Calculations on θ-CuAl2 with Cu substituted on Al sites at the (112)[1-10] symmetric tilt grain boundary (one antisite atom per 0.83 nm²) with RPBE (remark: not checked against measurements; the fracture surfaces are metastable) yield a segregation energy at the free surface minus that at the interface per antisite atom (both negative if bound), for the most stable site on either fracture surface of -0.11 eV. With RPBE, we obtain for Co substituting for Si at the coincidence interface of Si-terminated CoSi2(111) with Si-terminated 3C-SiC(111) (one antisite atom per 1.10 nm², matched at 9:13 surface cells, rotated by 13.9°, SiC strained by 1.5% and 1.5%) (remark: the same calculation in r2SCAN missed its lab check; an idealized interface, with no sites tried inside the SiC) a Rice–Wang ΔW_sep per antisite atom, antisite on the CoSi2 fracture surface (negative = embrittling) of -0.94 eV. Calculations on Si substituting for Co at the coincidence interface of Si-terminated CoSi2(111) with Ta-terminated WC-type TaN(0001) (one antisite atom per 0.86 nm², matched at 7:12 surface cells, rotated by 10.9°, TaN strained by -2.2% and -2.2%) with DFT (r2SCAN) (remark: this method missed its lab check; an idealized interface, with no sites tried inside the TaN; the conductor would break within itself first) yield a Rice–Wang ΔW_sep per antisite atom, antisite on the TaN fracture surface (negative = embrittling) of -0.26 eV and a ΔW_sep, antisite on the TaN fracture surface, per unit area of -0.05 J m⁻². With DFT (PBEsol), we obtain for Ni substituting for Al at the Σ5 (310)[001] symmetric tilt grain boundary in CsCl-type NiAl (one antisite atom per 0.78 nm²) (remark: not checked against measurements) a segregation energy at the free surface minus that at the interface per antisite atom (both negative if bound), for the most stable site on either fracture surface of 0.51 eV. Calculations on Co_Si at the CoSi2(111)/Ru(0001) coincidence interface (Si-terminated CoSi2) (one antisite atom per 0.86 nm², matched at 7:13 surface cells, rotated by 5.2°, Ru strained by 2% and 2%) with RPBE (remark: the same calculation in r2SCAN missed its lab check; an idealized interface, with no sites tried inside the Ru; the conductor would break within itself first) yield a Rice–Wang ΔW_sep per antisite atom, antisite on the CoSi2 fracture surface (negative = embrittling) of -0.65 eV. Calculations on Si-for-Mo substitution at the (112)[1-10] symmetric tilt grain boundary in MoSi2 with the C11b structure (one antisite atom per 0.82 nm²) with DFT (r2SCAN) (remark: not checked against measurements) yield a segregation energy at the free surface minus that at the interface per antisite atom (both negative if bound), for the most stable site on either fracture surface of -1.91 eV, an areal change in work of separation, antisite atom at its most stable site on either fracture surface of -0.37 J m⁻² and a free-surface segregation energy of an antisite atom from a substitutional site in bulk MoSi2 to its most stable site on either fracture surface (negative if bound) of -4.72 eV. With DFT (PBEsol), we obtain for Si on the Ni site at the (101) twin boundary in MnP-type NiSi (one antisite atom per 1.01 nm²) (remark: not checked against measurements; the fracture surfaces are metastable) a segregation energy at the free surface minus that at the interface per antisite atom (both negative if bound), for the most stable site on either fracture surface of -0.80 eV. Calculations on Ti substituting for Si at the coincidence interface of C54 TiSi2(001) with two sheets of graphene (one antisite atom per 0.59 nm², matched at 1:4 surface cells, rotated by 0.1°, graphene strained by -2.8% and -3.4%, with a the shortest axis and c the longest) with rev-vdW-DF2 (remark: the same calculation in r2SCAN missed its lab check; an idealized interface, with no sites tried inside the graphene) yield a Rice–Wang ΔW_sep per antisite atom, antisite on the TiSi2 fracture surface (negative = embrittling) of 0.00 eV.